Computed values

monoclinic Ag₂HgSiSeTe₃ (Cm) | PBEsol | formation energy -0.10 eV atom⁻¹
Ti2MnPt2CoAl2 (P-4m2) | HSE06 (remark: doubtful) | formation energy -0.82 eV atom⁻¹